Simulation summary

HISS+SOC gives SBr [Aea2] (at 2 GPa) a computed band gap of 3.40 eV.
DFT (LDA) gives HfCuSi2 [#129] (-1.2% biaxial strain in the (001) plane) a computed band gap of 0.00 eV.
hybrid DFT (HSE06) predicts that Cd2PbS2Se [#1] (on the lattice of Cd2HgS2Se) has a computed band gap of 1.44 eV.
HISS gives RbKNaP [#186] a computed band gap of 1.18 eV.
HSEsol predicts that Si5C [#187] (-3% uniaxial strain along [1-100]) has a computed band gap of 0.00 eV.
optB88-vdW gives NiCo2Pt [#123] a computed band gap of 0.00 eV.
HSEsol gives Y2Ag2Te [#187] (on the lattice of Y2Cu2Te) a computed band gap of 0.00 eV.
DFT (PBEsol) predicts that La2GaSn2Ge [#187] has a computed band gap of 0.00 eV.
SCAN gives Sr2Mg2SiGe [#99] (-2.25% uniaxial strain along [110]) a computed band gap of 0.00 eV.
HSEsol gives Cr4SeS7 [#8] (remark: doubtful: a missing or small moment may come from starting with too little spin, or none) a computed band gap of 0.73 eV.
hybrid DFT (HSE06) gives delafossite copper aluminum dioxide [#166] (+1.5% biaxial strain in the (10-10) plane, other dimensions held) a computed band gap of 3.29 eV.
LC-ωPBE predicts that MgHg5Se4Te2 [#156] has a computed band gap of 4.16 eV.
MN15-L predicts that In2Al3As3Bi2 [#160] (on the lattice of In2Al3As3Sb2) has a computed band gap of 0.00 eV.
hybrid DFT (HSE06) gives CaAg3B [#187] a computed band gap of 0.00 eV.
DFT (LDA) predicts that SrCaRuH6 [F-43m] has a computed band gap of 2.26 eV.
HISS predicts that ferrous telluride [#194] (on the lattice of PdTe) has a computed band gap of 0.00 eV.
LAK predicts that Sc2AsTe [#166] has a computed band gap of 0.00 eV.
sX-LDA predicts that In2AlPAs2 [P3m1] has a computed band gap of 0.87 eV.
SG4 predicts that La2ScRhZn2 [#139] has a computed band gap of 0.00 eV.
hybrid DFT (HSE06) predicts that CaLaPdZn2 [Imm2] (+1.2% biaxial strain in the (100) plane) has a computed band gap of 0.00 eV.
HSEsol predicts that GaBiS2 [#13] has a computed band gap of 0.00 eV.
PBEsol+SOC gives BiMoN3 [#63] (remark: doubtful: the gap is so narrow that the bands may be crossed or inverted) a computed band gap of 0.10 eV.
hybrid DFT (HSE06) predicts that SrCaBi2O6 [#146] (-2.25% biaxial strain in the (10-10) plane, other dimensions held) has a computed band gap of 3.55 eV.
DD-RSH-CAM gives Bi2O2Se [I4/mmm] (+1% uniaxial strain along [001]) a computed band gap of 1.14 eV.
DFT (r2SCAN) predicts that BaMg3La2 [P4/mmm] has a computed band gap of 0.00 eV.
vdW-DF3-opt2 predicts that Zn3HgS4 [#38] has a computed band gap of 0.99 eV.
rVV10 predicts that BiAsSe3 [#160] has a computed band gap of 0.25 eV.
B3LYP predicts that AlB2N3 [#36] (+1% biaxial strain in the (001) plane) has a computed band gap of 6.33 eV.
hybrid DFT (HSE06) gives Cs2KRbAu4Se4 [Imm2] (+2% uniaxial strain along [100]) a computed band gap of 2.62 eV.
DFT (LDA) predicts that FePdPt2 [#123] (-1.5% uniaxial strain along [110]) has a computed band gap of 0.00 eV.
hybrid DFT (HSE06) gives Hf2Mn3Ga [#166] (+1% biaxial strain in the (0001) plane) a computed band gap of 0.00 eV.
DFT (LDA) gives VPd6In [P4/mmm] a computed band gap of 0.00 eV.